compound, case, method, remark, initial-state Bader charge of In (no core hole) [e], "net Bader charge of the core-ionized indium atom, core-hole charge included [e]"
"hydroxylated bixbyite In2O3(111), with 3.4 bridging OH per nm²", "surface In atom (bonded to 5 O; 1.5 Å below the adsorbate-free surface's top heavy atom) beside the adsorbed product of the step O-H* + HfCl4 → O-HfCl3* + HCl, coverage 0.56 per nm²", r²SCAN on r²SCAN+rVV10 geometries, the product may have lower forms, 1.88, 2.29
bare amorphous InGaZnO4, "surface In atom (bonded to 4 O, and to O of the adsorbate; 1.2 Å below the adsorbate-free surface's top heavy atom) beside reacted hexafluoroacetylacetone (enol) (split into C5HF6O2 (on In and Zn) and H (on O)), coverage 0.86 per nm²", r²SCAN on r²SCAN+rVV10 geometries, "one small patch, and a learned potential made the glass; other products may be lower", 1.90, 2.34